First-principles data

DFT-HSE06 run on Ge3Si8Sn9 (C2, no. 5), under uniaxial strain of +2% in the [001] direction finished: calculated band-gap energy = 0.37 eV
DFT-PBEsol run on MoO5P (C2/c, no. 15), pressure: 8 GPa finished: calculated band-gap energy = 0.00 eV
DFT-PBEsol run on CuF6Tc (R-3, no. 148), (0001) biaxial strain, ε = -1.5% finished: calculated band-gap energy = 0.00 eV
DFT (LDA) run on IrNi5TaTi (Pmm2, no. 25), (010) biaxial strain, ε = -1.5% finished: calculated band-gap energy = 0.00 eV
DFT-PBEsol run on AsCsO4Rb2 (I-42m, no. 121), lattice fixed to that of CsK2AsO4 finished: calculated band-gap energy = 3.59 eV
GFN1-xTB (tight binding) run on B5PAs3Sb (R3m), -1% biaxial strain in the (0001) plane finished: calculated band-gap energy = 0.94 eV
DFT-HSE06 run on PbSe2Zn (Pmc21, no. 26) finished: calculated band-gap energy = 1.78 eV
DFT-PBEsol run on LaNaO6Ti2 (R3, no. 146) finished: calculated band-gap energy = 2.26 eV